When KYTe2 [R-3m] is calculated with PBEsol, the static dielectric constant is 13.2.
When Ag2Al2Se3Te [Pm, No. 6] is calculated with r²SCAN, the mean distance from Te to its 4 nearest neighbours is 2.702 Å and the mean distance from Se to its 4 nearest neighbours is 2.553 Å.
When MgRhCuIn [Pmmm] is calculated with HSE06 (remark: without LO-TO splitting), the highest zone-center phonon is 274 cm-1.
We ran HISS on As3Ba3In2P [C2, No. 5] (at a pressure of 4 GPa) and found that its calculated band gap is 1.77 eV.
When La2O6PbSr [R-3, No. 148] is calculated with PBEsol, the hole mass (harmonic mean over directions) is 1.138 m_e, the shear modulus (Hill average) is 41.99 GPa, the Young's modulus (Hill average) is 107.7 GPa, the elastic constant C11 is 182.9 GPa and the elastic constant C12 is 83.99 GPa.
We ran optPBE-vdW on AuMgNNi2 [P4/mmm, No. 123] and found that its volume is 12.5 Å³/atom.
We ran DSH on Rb2SnCd2Te4 [C2/m] and found that its calculated band gap is 1.86 eV.
We ran PET-OMAD-S (machine-learned potential) on Ta2NbWRu2 [Cmmm] (+1.5% uniaxial strain along [001]) and found that its volume is 15.9 Å³/atom.
When Cd3HgSTe3 [P3m1, No. 156] is calculated with Stillinger-Weber (force field), the lowest optical phonon at the zone centre (negative if imaginary) is 33.89 cm⁻¹.
When Cu3Au2Sn [C2/m] (-2% biaxial strain in the (010) plane) is calculated with r²SCAN, the lattice constant a is 8.725 Å, the lattice constant c is 6.300 Å, the density is 12.52 g/cm³, the mean distance to the nearest neighbour is 2.632 Å, the shortest distance from Au to its first shell of neighbours is 2.625 Å and the longest distance from Au to its first shell of neighbours is 3.137 Å.
When CoNiPtSi3 [R3m, No. 160] is calculated with PET-OMat-S (machine-learned potential), the elastic constant C44 is 46.97 GPa, the Poisson's ratio (Hill average) is 0.444, the longitudinal speed of sound in a polycrystal is 4.652 km/s, the transverse speed of sound in a polycrystal is 1.475 km/s and the elastic Debye temperature is 208.1 K.
We ran r2SCAN+D3(BJ)-ATM on AgCu3Nb6 [Amm2, No. 38] and found that its calculated band gap is 0.00 eV.